gaseous Hf(EtCp)(NMe2) (name: (dimethylamido)(ethylcyclopentadienyl)hafnium) was studied in binary-encounter-Bethe (BEB) theory on G0W0 levels//ωB97X-D3(BJ) (remark: not checked against measurements; spin-contaminated), where its Maxwellian-averaged ionization rate coefficient at an electron temperature of 2 eV equals 4e-15 m³/s, its Maxwellian-averaged ionization rate coefficient at an electron temperature of 3 eV equals 1.7e-14 m³/s, its Maxwellian-averaged ionization rate coefficient at an electron temperature of 5 eV equals 7.2e-14 m³/s and its Maxwellian-averaged ionization rate coefficient at an electron temperature of 10 eV equals 2.8e-13 m³/s.
HBr adsorbed on GaN(0001) with 3/4 ML F (three F per four top Ga atoms) (coverage 0.95 per nm², reacted: split into Br (on Ga) and H (on F), 1 Br-H bond opened) was studied in RPBE-D3//r2SCAN+rVV10 (remark: not checked against measurements; the slab has an unscreened polarization field), where its reactive adsorption energy relative to the gas-phase molecule (negative = exothermic) equals -1.48 eV.